First-principles data

Formula & Case & Method & Remark & Result \\
\hline
β-Si$_3$N$_4$(0001) facet functionalized with F at 6.0/nm² and NH at 6.0/nm² & reaction Si* + F* + Al(CH3)3(g) → Si(CH3)* + AlF(CH3)2(g) at a top Si atom (originally bonded to 3 N and 1 F), surface area of 1.50 nm² per cell & r2SCAN+rVV10 & not checked against measurements & reaction energy of the ligand's uptake -0.38 eV \\
lanthanum-doped Hf$_{0.5}$Zr$_{0.5}$O$_2$ in the polar Pca2_1 phase, La on 6.25% of cation sites with compensating V_O on 1.56% of O sites & -2% biaxial strain relative to the polar phase's (001) plane, lowest-energy orientation for this phase, one Hf$_{15}$Zr$_{15}$La$_2$O$_{63}$ SQS cell & HSE06 on r2SCAN+rVV10 geometries & not checked against measurements & theoretical band gap (counting any defect levels) 5.1 eV \\